{"compound": "strontium zirconium hafnium oxide Sr2ZrHfO6", "space_group": "Pmm2", "method": "MACE-MPA-0 (machine-learned potential)", "bulk modulus B0 [GPa]": 142}
{"compound": "scandium indium aluminum nitride Sc2In2Al3N7", "space_group": "R3m", "method": "DFT-PBEsol", "E_f [eV atom⁻¹]": -1.0}
{"compound": "Ti3Hf2C2N3", "space_group": "Imm2", "method": "DFT-r2SCAN", "E_f [eV atom⁻¹]": -1.6}
{"compound": "tungsten tin sulfide WSnS4", "space_group": "Imma", "method": "DFT (LDA)", "density of electronic states g(E) within roughly 0.4 eV on either side of the Fermi level [states/eV per atom]": 0.384}
{"compound": "zirconium tin selenide ZrSnSe4", "system": "2D sheet, +0.5% uniaxial strain along the shortest lattice vector", "method": "WC", "E_vac − EF [eV]": 6.0}
{"compound": "gallium aluminum arsenide Ga4AlAs5", "space_group": "Imm2", "method": "GFN1-xTB (tight binding)", "average volume per atom [Å³ per atom]": 24}
{"compound": "platinum telluride PtTe", "space_group": "R-3m", "system": "under biaxial strain of +1% in the (0001) plane", "method": "PBE+D3(BJ)", "density of electronic states g(E) within roughly 0.2 eV on either side of the Fermi level [states/eV per atom]": 0.480, "average Fermi velocity [10⁵ m/s]": 8.228, "strain energy [meV/atom]": 1.954, "avg. in-plane stress (+ = tension) [GPa]": 1.543}
{"compound": "lead scandium niobium oxide Pb2ScNbO6", "space_group": "Amm2", "method": "DFT-PBE", "remark": "doubtful: it includes the strain energy of another functional's geometry", "E_f [eV atom⁻¹]": -2.3}